HSE06 run on beta-trisilicon tetranitride, osmium incorporated on the silicon sublattice (OsSi), charge +2, spin 1, about Cs symmetry, nucleus: Si with 4 N at 1.71 to 1.80 Å, 3.26 Å from the atom with the most spin, mean of 2 alike (remark: the ground state is unsure) finished: Voronoi atomic spin population ρ = 0.011 electrons, integrated s spin density inside the atomic PAW sphere = 0.001 electrons, p-orbital spin population in the atom's PAW sphere = 0.003 electrons, atomic d spin population ρd (PAW sphere) = 0.004 electrons